Simulation summary

Sc3Al in Pm-3m
functional: PBEsol
resistivity at 300 K: 39.9 μΩ cm

GeLaNi4 in Cmmm
functional: r2SCAN
electron-phonon coupling constant λ: 0.379
electrons' mean free path at 300 K: 4.621 nm

Bi2BrS4Tm in P4/mmm
functional: mBEEF
volume: 26.6 Å³ per atom

Al2B in P6_3/mmc
functional: rVV10
energy of formation: 0.19 eV per atom

S2Te2WZr in P3m1, under 6 GPa pressure
functional: rev-vdW-DF2
lowest optical phonon at the zone centre (negative if imaginary): 30.55 cm⁻¹

Br6CdGeLi2 in R3
functional: r2SCAN
energy of formation: -1.26 eV per atom

RbSe3SiTl in P1
functional: r2SCAN+rVV10
hole mass (harmonic mean over directions): 1.281 m_e

SiTiV in P4/nmm
functional: HSE06
remark: doubtful: the cell is unstable against strain in DFT
elastic constant C11: 203.7 GPa
elastic constant C12: 216.1 GPa
elastic constant C13: 90.27 GPa
elastic constant C33: 391.3 GPa
elastic constant C44: 111.8 GPa